First-principles data

r2SCAN+SOC predicts that the lead tin zinc sulfide PbSn2ZnS4 (#8) (+1.5% (100) biaxial strain) has a strain-induced change in total energy of 1.636 meV/atom and a direction-averaged in-plane stress σip (positive for tension) of 0.669 GPa.